Computed values

amorphous In-Ga-Zn oxide (In:Ga:Zn = 4:1:1), O atom (bonded to 4 In; 3.85 Å from the defect) at interstitial H (charge -1; as a hydroxyl; nearest metals In at 2.4 Å, Zn at 2.6 Å, In at 2.8 Å, In at 2.8 Å and In at 3.1 Å) by r2SCAN (remark: not checked against measurements; a learned potential made the glass; metals trap two of the electrons, and in HSE06 such forms are almost never as stable as charge +1; includes a lasting rearrangement of the glass; without the cell's charged background, about 0.2 eV higher per unit of positive charge; with the core hole its sign may differ) → initial-state O 1s binding-energy shift (relative to its element's mean in the defect-free film) 0.11 eV, initial-state O 1s binding-energy shift (relative to the same atom without the defect) 0.03 eV
bare W(110) surface, reaction Ru(EtCp)2 → C14H17Ru* + H* (by C-H scission; Ru(EtCp)2 = bis(ethylcyclopentadienyl)ruthenium) at a full inhibitor layer of bis(dimethylamino)dimethylsilane (bound by SiMe2(NMe2)2 → SiC4H12N* + C2H6N*; 1.3 per nm²), 1.48 nm² supercell by r2SCAN+rVV10 (remark: an unconfirmed saddle; the inhibitors move aside, over an unknown barrier) → reacting C-H distance at the transition state 1.43 Å, reacting H-W distance at the transition state 2.26 Å, reacting C-W distance at the transition state 2.34 Å
calcium-doped ZrO2, monoclinic P21/c polymorph, 3.12% cation-site substitution, 1.56% of O sites vacant as compensation, zero external stress, random alloy modelled by one Zr31CaO63 SQS by r2SCAN+rVV10 (remark: not checked against measurements) → mean optical permittivity 4.81
CCHCC_ads on ruthenium (10-15) by r2SCAN+rVV10//rev-vdW-DF2 (remark: the same calculation in rev-vdW-DF2 missed its lab check) → formation energy (against CH4(g) and H2(g)) 4.63 eV
CH3C(O)NC(ads) → CH2C(O)NC(ads) + H(ads) on the Ni(111) surface by RPBE//rev-vdW-DF2 → activation barrier from the adsorbed reactant 1.87 eV
bond-breaking step N2H4* → NH2NH* + H* on chlorine-precovered rhodium (111), 4.0 Cl nm⁻², surface cell area 1.01 nm² by rev-vdW-DF2 (remark: this method missed its lab check on clean surfaces' barriers; any barrier to entering the layer is left out) → energy of the transition state relative to the gas-phase reactant -0.59 eV
pseudomorphic Rh on clean Ti-terminated TiN(111) by r2SCAN+rVV10 (remark: this method missed its lab check on wetting; the slab's magnetism may be an artefact) → energy per atom to add monolayer 1 from the unstrained bulk metal (negative if it wets) -0.92 eV, energy per atom to add monolayer 2 from the unstrained bulk metal 0.83 eV, energy per atom to add monolayer 3 from the unstrained bulk metal 0.27 eV, change in surface energy from the first monolayer, against the bulk metal -1.90 J/m², binding energy per atom of the first monolayer against free atoms (positive if bound) 6.71 eV
bare m-ZrO2(-111) with adsorbed Si2Cl6, coverage 0.75 per nm², reacted: split into Si2Cl4 (on O and Zr) and 2 × Cl (on Zr), 2 Si-Cl bonds opened by HSE06-D3//r2SCAN+rVV10 (remark: not checked against measurements; other products may be lower) → reactive adsorption energy from the gas (negative if exothermic) -4.65 eV
GaN capped with SiO2 on its polar surfaces, Ga atom (bonded to 1 H at 1.53 Å and 3 N at 1.96 to 1.99 Å; 0.7 Å into the GaN from the interface at the Ga face (0001) of GaN) in a stack by HSE06 ΔSCF (remark: atoms' shifts narrowly missed their lab check; one small model of the interface) → core-level Ga 2p binding-energy shift (relative to the mean line inside the GaN) -0.45 eV
slab model of the monoclinic Hf0.5Zr0.5O2 (-101) surface (P21/c, free-standing, 8 cation layers), alternating Hf/Zr layers, coverage of 4 H2O per 35 Å² surface cell on each side by r2SCAN+rVV10 (remark: not checked against measurements) → change from the bulk in the spacing between cation layers 1 and 2 (counted from the surface, mean of both faces) 2.4 %, change from the bulk in the spacing between cation layers 2 and 3 (counted from the surface, mean of both faces) 1.1 %, change from the bulk in the spacing between cation layers 3 and 4 (counted from the surface, mean of both faces) 0.2 %, change from the bulk in the spacing between cation layers 4 and 5 (counted from the surface, mean of both faces) 0.7 %
single Ti-for-Ru substitution 4.2 Å under the mixed Al–Ru termination of RuAl(110) by RPBE on rescaled rev-vdW-DF2 geometries (remark: the same calculation in rev-vdW-DF2 missed its lab check on pure metals) → substitution energy (Ti taken from solid Ti, Ru returned to solid Ru) -0.05 eV
gaseous IrH3, name: iridium trihydride by ωB97X-D3(BJ) → Hirshfeld charge on the Ir atom 0.10 e, Hirshfeld charge on each H atom -0.03 e